Calculated properties

Ag2FeSnSe4 (Pmn21) | r²SCAN | mean atomic volume: 26.3 Å³ per atom
B2 TiCo | OFR2 | mean atomic volume: 13.3 Å³ per atom
Mn1 Si2 Sm1 (Cmcm) | r²SCAN | mean atomic volume: 17.9 Å³ per atom
B7 F56 Fe1 Sn16 (Cm) | r²SCAN+rVV10 | mean atomic volume: 15.3 Å³ per atom
UFeRh2 (Fm-3m) | r²SCAN | mean atomic volume: 16.6 Å³ per atom
Rh1 Se16 W7 (Amm2) | r²SCAN+rVV10 | mean atomic volume: 20.8 Å³ per atom
Cu2 Hg1 Se2 Sn1 Te2 (C2) | r²SCAN+rVV10 | mean atomic volume: 26.9 Å³ per atom
Cu2 Ge1 Hg1 S3 Se1 (Cm) | r²SCANh | mean atomic volume: 20.6 Å³ per atom